Task: estimate the r²SCAN result for Ge on Si's site next to interstitial Fe in diamond cubic Si [Fd-3m] (net spin 3 μB at charge +1 and 2 μB at charge 0) (remark: the pair isn't bound at some charges; such values missed their lab check).
Answer: relaxation energy in charge state +1, from the equilibrium geometry of charge state 0 0.08 eV, dimensionless Huang–Rhys coupling constant S for the defect relaxing in charge state +1 from its charge 0 geometry 3.3, effective mode energy in charge state +1, one-dimensional +1/0 configuration coordinate 24 meV, relaxation energy in charge state 0, from the equilibrium geometry of charge state +1 0.08 eV, dimensionless Huang–Rhys coupling constant S for the defect relaxing in charge state 0 from its charge +1 geometry 3.2 and effective mode energy in charge state 0, one-dimensional +1/0 configuration coordinate 25 meV